bixbyite Y2O3, P at the O position (PO) | DD-RSH-CAM (remark: a further charge may be stable; this method missed its lab check) | highest thermodynamically stable charge state 5 e | lowest charge state that is stable -1 e
periclase (MgO), B at the O position (BO) | r²SCAN with HSE06 band edges | highest thermodynamically stable charge state 5 e | lowest charge state that is stable -2 e